1. VZn₃ (Pm3̄m), ε_biax = -3% in the (001) plane: DFT (PBE) (remark: without LO-TO splitting) top zone-centre optical mode 282 cm⁻¹
2. BiSb₇ (R3m): DFT-LDA (remark: without LO-TO splitting) top zone-centre optical mode 147 cm⁻¹